Computed values

- RhVO4 (No. 109), gap: own, wavelength: 589, thickness: 500: r2SCAN with independent particles and r2SCAN's gap, at long wavelengths long-wave refractive index by independent particles 4.08, long-wave birefringence by independent particles 0.299